First-principles data

With DFT-r2SCAN, we obtain for an O vacancy holding two H (charge +2) in a-In–Ga–Zn–O with cation ratio In:Ga:Zn = 1:1:4 (remark: not checked against measurements; a learned potential made the glass; without the cell's charged background, about 0.2 eV higher per unit of positive charge; with the core hole its sign may differ; some sites aren't minima in HSE06) an initial-state O 1s binding-energy shift (averaged over the O other than a hydroxyl's within 4 Å of the defect, relative to the same atoms without it, mean over 6 sites) of 0.15 eV, an initial-state O 1s binding-energy shift (averaged over the O other than a hydroxyl's within 4 Å of the defect, relative to the same atoms without it, lowest of 6 sites) of 0.05 eV and an initial-state O 1s binding-energy shift (averaged over the O other than a hydroxyl's within 4 Å of the defect, relative to the same atoms without it, highest of 6 sites) of 0.19 eV.

With DFT-r2SCAN, we obtain for an O atom (bonded to 4 Zn; 2.83 Å from the defect) at an O vacancy holding one H (charge +1; as H on metal; the missing O was bonded to 5 Zn; nearest metals Zn at 2.1 Å, Zn at 2.1 Å, Zn at 2.4 Å, Zn at 2.4 Å and Zn at 2.8 Å) in gallium zinc oxide (amorphous, 1 Ga per 5 Zn) (remark: not checked against measurements; a learned potential made the glass; without the cell's charged background, about 0.2 eV higher per unit of positive charge; with the core hole its sign may differ) an initial-state O 1s binding-energy shift (relative to its element's mean in the defect-free film) of 0.12 eV and an initial-state O 1s binding-energy shift (relative to the same atom without the defect) of 0.02 eV.

Calculations on an O atom (bonded to 1 In and 2 Ga; 3.33 Å from the defect) at interstitial H (charge +1; as a hydroxyl; nearest metals Ga at 2.4 Å, Ga at 2.5 Å, In at 2.6 Å, Ga at 2.9 Å and In at 3.3 Å) in amorphous In-Ga oxide (In:Ga = 1:2) with DFT-r2SCAN (remark: not checked against measurements; a learned potential made the glass; includes a lasting rearrangement of the glass; without the cell's charged background, about 0.2 eV higher per unit of positive charge; with the core hole its sign may differ) yield an initial-state O 1s binding-energy shift (relative to its element's mean in the defect-free film) of -0.15 eV and an initial-state O 1s binding-energy shift (relative to the same atom without the defect) of -0.07 eV.

Calculations on an O atom (bonded to 3 In and 1 Ga; 3.79 Å from the defect) at interstitial H (charge +1; as a hydroxyl; nearest metals In at 2.5 Å, In at 2.6 Å, In at 2.7 Å, Ga at 2.8 Å and Ga at 2.8 Å) in indium gallium oxide (amorphous, 1 In per 1 Ga) with DFT-r2SCAN (remark: not checked against measurements; a learned potential made the glass; includes a lasting rearrangement of the glass; without the cell's charged background, about 0.2 eV higher per unit of positive charge; with the core hole its sign may differ) yield an initial-state O 1s binding-energy shift (relative to its element's mean in the defect-free film) of 0.38 eV and an initial-state O 1s binding-energy shift (relative to the same atom without the defect) of 0.02 eV.

With DFT-r2SCAN, we obtain for an O atom (bonded to 1 In and 2 Ga; 3.58 Å from the defect) at an O vacancy holding one H (charge +1; as H on metal; the missing O was bonded to 1 In and 2 Ga; nearest metals Ga at 1.9 Å, Ga at 2.1 Å, In at 2.2 Å, Ga at 3.6 Å and Ga at 3.6 Å) in indium gallium oxide (amorphous, 1 In per 5 Ga) (remark: not checked against measurements; a learned potential made the glass; without the cell's charged background, about 0.2 eV higher per unit of positive charge; with the core hole its sign may differ) an initial-state O 1s binding-energy shift (relative to its element's mean in the defect-free film) of -0.15 eV and an initial-state O 1s binding-energy shift (relative to the same atom without the defect) of 0.11 eV.

With DFT-r2SCAN, we obtain for an O atom (bonded to 1 Ga and 2 Zn; 3.78 Å from the defect) at an O vacancy with one H 2.8 Å away (charge -1; as H on metal; the missing O was bonded to 3 Ga; the metals nearest to the vacant site are Ga at 1.5 Å, Ga at 1.6 Å, Ga at 2.3 Å, Ga at 2.9 Å and Ga at 3.1 Å) in gallium zinc oxide (amorphous, 5 Ga per 1 Zn) (remark: not checked against measurements; a learned potential made the glass; metals trap two of the electrons; without the cell's charged background, about 0.2 eV higher per unit of positive charge; with the core hole its sign may differ) an initial-state O 1s binding-energy shift (relative to its element's mean in the defect-free film) of -0.46 eV and an initial-state O 1s binding-energy shift (relative to the same atom without the defect) of -0.03 eV.

Calculations on an O atom (bonded to 3 In; to 3 In and 1 Ga without the defect; 3.56 Å from the defect) at interstitial H (charge -1; as a hydroxyl; nearest metals In at 2.3 Å, Zn at 2.5 Å, In at 2.5 Å, In at 2.7 Å and Zn at 3.0 Å) in amorphous In-Ga-Zn oxide (In:Ga:Zn = 5:1:3) with DFT-r2SCAN (remark: not checked against measurements; a learned potential made the glass; metals trap two of the electrons, and in HSE06 such forms are almost never as stable as charge +1; includes a lasting rearrangement of the glass; without the cell's charged background, about 0.2 eV higher per unit of positive charge; with the core hole its sign may differ) yield an initial-state O 1s binding-energy shift (relative to its element's mean in the defect-free film) of -0.21 eV and an initial-state O 1s binding-energy shift (relative to the same atom without the defect) of -0.13 eV.

Calculations on an O atom (bonded to 4 Zn; 3.71 Å from the defect) at two interstitial H from a split H2 (charge 0; as one H on metal and a hydroxyl; the metals nearest to either H are Zn at 1.6 Å, Zn at 1.7 Å, Zn at 2.5 Å, Zn at 2.5 Å and In at 2.7 Å) in indium zinc oxide (amorphous, 1 In per 3 Zn) with DFT-r2SCAN (remark: not checked against measurements; a learned potential made the glass; includes a lasting rearrangement of the glass; with the core hole its sign may differ) yield an initial-state O 1s binding-energy shift (relative to its element's mean in the defect-free film) of -0.32 eV and an initial-state O 1s binding-energy shift (relative to the same atom without the defect) of 0.09 eV.

With DFT-r2SCAN, we obtain for an O atom (neighbours Ga at 2.03 Å (which has 5 O), In at 2.11 Å (5 O), In at 2.14 Å (5 O), In at 2.24 Å (4 O); 2.49 Å from the defect) at an O vacancy holding one H (charge +1; as H on metal; the missing O was bonded to 3 In; nearest metals In at 1.9 Å, In at 2.1 Å, In at 2.3 Å, In at 3.1 Å and Ga at 3.3 Å) in a-In–Ga–Zn–O with cation ratio In:Ga:Zn = 2:1:1 (remark: not checked against measurements; a learned potential made the glass; without the cell's charged background, about 0.2 eV higher per unit of positive charge; with the core hole its sign may differ) an initial-state O 1s binding-energy shift (relative to its element's mean in the defect-free film) of 0.42 eV and an initial-state O 1s binding-energy shift (relative to the same atom without the defect) of 0.73 eV.

Calculations on an O atom (bonded to 2 In and 1 Zn; 3.11 Å from the defect) at an O vacancy (charge 0; the missing O was bonded to 2 In, 1 Ga and 1 Zn; nearest metals Zn at 1.7 Å, In at 2.1 Å, In at 2.1 Å, Ga at 2.5 Å and In at 3.3 Å) in a-In–Ga–Zn–O with cation ratio In:Ga:Zn = 1:2:1 with DFT-r2SCAN (remark: not checked against measurements; a learned potential made the glass; with the core hole its sign may differ) yield an initial-state O 1s binding-energy shift (relative to its element's mean in the defect-free film) of -0.71 eV and an initial-state O 1s binding-energy shift (relative to the same atom without the defect) of -0.07 eV.

Calculations on an O atom (bonded to 1 In, 1 Ga and 1 Zn; to 2 In and 1 Ga without the defect; 3.62 Å from the defect) at interstitial H (charge -1; as a hydroxyl; nearest metals Ga at 2.4 Å, Ga at 2.5 Å, Ga at 2.6 Å, Ga at 3.0 Å and In at 3.1 Å) in a-In–Ga–Zn–O with cation ratio In:Ga:Zn = 1:4:1 with DFT-r2SCAN (remark: not checked against measurements; a learned potential made the glass; metals trap two of the electrons, and in HSE06 such forms are almost never as stable as charge +1; without the cell's charged background, about 0.2 eV higher per unit of positive charge; with the core hole its sign may differ) yield an initial-state O 1s binding-energy shift (relative to its element's mean in the defect-free film) of -1.14 eV and an initial-state O 1s binding-energy shift (relative to the same atom without the defect) of -1.34 eV.

With DFT-r2SCAN, we obtain for an O atom (bonded to 1 In and 3 Zn; 2.73 Å from the defect) (the higher in shift of 2 such) at interstitial H (charge -1; as H on metal; nearest metals Zn at 1.6 Å, Zn at 1.9 Å, Zn at 2.1 Å, Zn at 3.0 Å and Zn at 3.1 Å) in amorphous In-Zn oxide (In:Zn = 1:5) (remark: not checked against measurements; a learned potential made the glass; usually not the lowest form at this charge; without the cell's charged background, about 0.2 eV higher per unit of positive charge; with the core hole its sign may differ) an initial-state O 1s binding-energy shift (relative to its element's mean in the defect-free film) of -0.03 eV and an initial-state O 1s binding-energy shift (relative to the same atom without the defect) of 0.00 eV.

Calculations on an O atom (bonded to 3 In and 1 Zn; 3.01 Å from the defect) at an O vacancy holding one H (charge +1; as H on metal; the missing O was bonded to 3 In and 1 Zn; nearest metals In at 2.1 Å, In at 2.2 Å, Zn at 2.6 Å, In at 2.7 Å and Zn at 2.9 Å) in a-In–Ga–Zn–O with cation ratio In:Ga:Zn = 3:1:1 with DFT-r2SCAN (remark: not checked against measurements; a learned potential made the glass; without the cell's charged background, about 0.2 eV higher per unit of positive charge; with the core hole its sign may differ) yield an initial-state O 1s binding-energy shift (relative to its element's mean in the defect-free film) of -0.07 eV and an initial-state O 1s binding-energy shift (relative to the same atom without the defect) of 0.07 eV.

Calculations on an O atom (bonded to 3 In; 3.44 Å from the defect) at an O vacancy holding one H (charge +1; as H on metal; the missing O was bonded to 3 In; nearest metals In at 2.0 Å, In at 2.3 Å, In at 2.4 Å, In at 3.1 Å and In at 3.2 Å) in indium zinc oxide (amorphous, 2 In per 1 Zn) with DFT-r2SCAN (remark: not checked against measurements; a learned potential made the glass; the structure isn't a minimum in HSE06; without the cell's charged background, about 0.2 eV higher per unit of positive charge; with the core hole its sign may differ) yield an initial-state O 1s binding-energy shift (relative to its element's mean in the defect-free film) of 0.27 eV and an initial-state O 1s binding-energy shift (relative to the same atom without the defect) of 0.04 eV.

With DFT-r2SCAN, we obtain for an O atom (bonded to 2 In, 1 Ga and 1 Zn; to 1 In, 1 Ga and 1 Zn without the defect; 2.62 Å from the defect) at interstitial H (charge -1; as H on metal; nearest metals Zn at 1.9 Å, In at 1.9 Å, Zn at 2.1 Å, Zn at 2.2 Å and In at 3.4 Å) in a-In–Ga–Zn–O with cation ratio In:Ga:Zn = 2:1:3 (remark: not checked against measurements; a learned potential made the glass; usually not the lowest form at this charge; includes a lasting rearrangement of the glass; without the cell's charged background, about 0.2 eV higher per unit of positive charge; with the core hole its sign may differ) an initial-state O 1s binding-energy shift (relative to its element's mean in the defect-free film) of -0.17 eV and an initial-state O 1s binding-energy shift (relative to the same atom without the defect) of -0.24 eV.

Calculations on an O atom (bonded to 4 In; 3.48 Å from the defect) at interstitial H (charge -1; as a hydroxyl; nearest metals Zn at 2.5 Å, In at 2.7 Å, In at 2.9 Å, In at 2.9 Å and In at 3.1 Å) in indium zinc oxide (amorphous, 5 In per 1 Zn) with DFT-r2SCAN (remark: not checked against measurements; a learned potential made the glass; it may ionize in a larger cell; metals trap two of the electrons, and in HSE06 such forms are almost never as stable as charge +1; includes a lasting rearrangement of the glass; without the cell's charged background, about 0.2 eV higher per unit of positive charge; with the core hole its sign may differ) yield an initial-state O 1s binding-energy shift (relative to its element's mean in the defect-free film) of 0.14 eV and an initial-state O 1s binding-energy shift (relative to the same atom without the defect) of 0.03 eV.

Calculations on an O atom (bonded to 2 Ga and 1 Zn; 2.85 Å from the defect) at interstitial H (charge -1; as a hydroxyl; nearest metals Zn at 2.3 Å, Zn at 2.5 Å, Zn at 2.6 Å, Zn at 2.6 Å and Ga at 2.8 Å) in amorphous Ga-Zn oxide (Ga:Zn = 1:1) with DFT-r2SCAN (remark: not checked against measurements; a learned potential made the glass; metals trap two of the electrons; without the cell's charged background, about 0.2 eV higher per unit of positive charge; with the core hole its sign may differ) yield an initial-state O 1s binding-energy shift (relative to its element's mean in the defect-free film) of -0.16 eV and an initial-state O 1s binding-energy shift (relative to the same atom without the defect) of -0.18 eV.

Calculations on an O atom (bonded to 2 In and 1 Ga; 3.06 Å from the defect) at an O vacancy (charge 0; the missing O was bonded to 3 In and 1 Ga; nearest metals Ga at 1.6 Å, In at 2.0 Å, In at 2.6 Å, In at 2.6 Å and In at 3.6 Å) in a-In–Ga–Zn–O with cation ratio In:Ga:Zn = 3:2:1 with DFT-r2SCAN (remark: not checked against measurements; a learned potential made the glass; with the core hole its sign may differ) yield an initial-state O 1s binding-energy shift (relative to its element's mean in the defect-free film) of -0.65 eV and an initial-state O 1s binding-energy shift (relative to the same atom without the defect) of -0.25 eV.

With DFT-r2SCAN, we obtain for an O atom (bonded to 3 In; 3.04 Å from the defect) at an O vacancy holding two H (charge 0; as two H on metals; the missing O was bonded to 3 In; nearest metals In at 2.2 Å, In at 2.3 Å, In at 2.4 Å, In at 3.2 Å and In at 3.2 Å) in amorphous In2O3 (remark: not checked against measurements; a learned potential made the glass; with the core hole its sign may differ) an initial-state O 1s binding-energy shift (relative to its element's mean in the defect-free film) of -0.85 eV and an initial-state O 1s binding-energy shift (relative to the same atom without the defect) of -0.22 eV.

Calculations on an O atom (neighbours Ga at 1.84 Å (which has 4 O), Ga at 1.91 Å (5 O), In at 2.22 Å (5 O); 2.49 Å from the defect) at an O vacancy (charge 0; the missing O was bonded to 1 In and 2 Ga; nearest metals Ga at 1.5 Å, In at 1.9 Å, Ga at 2.4 Å, Ga at 3.3 Å and Ga at 3.7 Å) in a-In–Ga–Zn–O with cation ratio In:Ga:Zn = 2:3:1 with DFT-r2SCAN (remark: not checked against measurements; a learned potential made the glass; with the core hole its sign may differ) yield an initial-state O 1s binding-energy shift (relative to its element's mean in the defect-free film) of -0.14 eV and an initial-state O 1s binding-energy shift (relative to the same atom without the defect) of 0.35 eV.

With DFT-r2SCAN, we obtain for an O atom (bonded to 1 In, 1 Ga and 1 Zn; 2.98 Å from the defect) at interstitial H (charge +1; as a hydroxyl; nearest metals Zn at 2.6 Å, In at 2.6 Å, In at 2.7 Å, Zn at 2.9 Å and Ga at 3.2 Å) in InGaZnO4 (amorphous, quench rate = 270 K/ps) (remark: not checked against measurements; a learned potential made the glass; includes a lasting rearrangement of the glass; without the cell's charged background, about 0.2 eV higher per unit of positive charge; with the core hole its sign may differ) an initial-state O 1s binding-energy shift (relative to its element's mean in the defect-free film) of -0.09 eV and an initial-state O 1s binding-energy shift (relative to the same atom without the defect) of -0.06 eV.

Calculations on an O atom (bonded to 2 In, 1 Ga and 1 Zn; 2.79 Å from the defect) at an O vacancy holding two H (charge 0; as two H on metals; the missing O was bonded to 2 In and 1 Zn; nearest metals Zn at 2.0 Å, In at 2.1 Å, Zn at 2.9 Å, In at 3.1 Å and Zn at 3.4 Å) in a-In–Ga–Zn–O with cation ratio In:Ga:Zn = 2:1:2 with DFT-r2SCAN (remark: not checked against measurements; a learned potential made the glass; includes a lasting rearrangement of the glass; with the core hole its sign may differ) yield an initial-state O 1s binding-energy shift (relative to its element's mean in the defect-free film) of 0.39 eV and an initial-state O 1s binding-energy shift (relative to the same atom without the defect) of 0.34 eV.

With DFT-r2SCAN, we obtain for an O atom (bonded to 2 In and 1 Ga; 3.48 Å from the defect) at an O vacancy holding one H (charge +1; as H on metal; the missing O was bonded to 2 In and 1 Ga; nearest metals Ga at 2.0 Å, In at 2.1 Å, In at 2.2 Å, In at 3.4 Å and In at 3.6 Å) in indium gallium oxide (amorphous, 2 In per 1 Ga) (remark: not checked against measurements; a learned potential made the glass; includes a lasting rearrangement of the glass; without the cell's charged background, about 0.2 eV higher per unit of positive charge; with the core hole its sign may differ) an initial-state O 1s binding-energy shift (relative to its element's mean in the defect-free film) of -0.01 eV and an initial-state O 1s binding-energy shift (relative to the same atom without the defect) of 0.07 eV.

Calculations on an O atom (bonded to 1 In and 3 Zn; 3.98 Å from the defect) at an O vacancy holding one H (charge -1; as H on metal; the missing O was bonded to 4 Zn; nearest metals Zn at 1.8 Å, Zn at 1.9 Å, Zn at 2.1 Å, Zn at 2.1 Å and Ga at 3.5 Å) in a-In–Ga–Zn–O with cation ratio In:Ga:Zn = 5:1:6 with DFT-r2SCAN (remark: not checked against measurements; a learned potential made the glass; it may ionize in a larger cell; metals trap two of the electrons, and in HSE06 such forms are almost never as stable as charge +1; without the cell's charged background, about 0.2 eV higher per unit of positive charge; with the core hole its sign may differ) yield an initial-state O 1s binding-energy shift (relative to its element's mean in the defect-free film) of 0.11 eV and an initial-state O 1s binding-energy shift (relative to the same atom without the defect) of -0.30 eV.